Formula & Symmetry & System & Method & Remark & Hf 4f XPS chemical shift relative to the defect-free host [eV] & Initial-state contribution to the Hf 4f core-level shift relative to the perfect crystal [eV] & Final-state contribution to the Hf 4f core-level shift relative to the perfect crystal [eV] \\
\hline
HfZrO$_4$ & Pc, No. 7 & complex of a Sc-on-Hf substitution and interstitial H ($\mathrm{Sc_{Hf}}$–$\mathrm{H_{i}}$), polar orthorhombic phase, Hf and Zr in alternate (001) planes, charge -2, atom: Hf with 1 H at 2.00 Å and 7 O at 2.07 to 2.43 Å, 2.0 Å from the defect & r²SCAN ΔSCF & such values missed their lab check, which had only other elements; the frozen core may make Hf's shifts 10 to 20% too large & -0.43 & -0.28 & -0.15 \\